First-principles data

| Crystal | Functional | Remark | Static relative permittivity |
|---|---|---|---|
| a-ZnO-SnO2-SiO2-In2O3 (molar ratio 49.5:28.9:18.6:3.1) | r2SCAN | a learned potential made the glass | 12.325 |
| amorphous Hf58Al42 oxynitride with 39% N | r2SCAN | a learned potential made the glass | 18.885 |
| amorphous Al73Zr27 oxide | r2SCAN | a learned potential made the glass | 13.059 |
| a-SrO-HfO2-Al2O3 (molar ratio 42.1:40.9:17) | r2SCAN | a learned potential made the glass | 12.515 |
| amorphous HfO2-doped In2O3 (9.5 mol% HfO2) | r2SCAN | a learned potential made the glass | 17.327 |
| amorphous Al52Si31B17 oxide | r2SCAN | a learned potential made the glass | 5.940 |
| a-ZnO-SnO2-WO3 (molar ratio 47:37:16) | r2SCAN | a learned potential made the glass | 15.367 |
| a-ZnO-HfO2 (molar ratio 74:26) | r2SCAN | a learned potential made the glass | 15.523 |
| amorphous SnO2/Ga2O3-doped ZnO (18.6 mol% SnO2 and 3.1 mol% Ga2O3) | r2SCAN | a learned potential made the glass | 13.148 |
| a-La2O3-Al2O3-TeO2 (molar ratio 21.4:4.4:74.2) | r2SCAN | a learned potential made the glass | 16.525 |
| a-TiO2-Ta2O5 (molar ratio 81:19) | r2SCAN | a learned potential made the glass | 27.359 |
| a-Ta2O5-Ga2O3-Bi2O3 (molar ratio 69:26:5) | r2SCAN | a learned potential made the glass | 16.432 |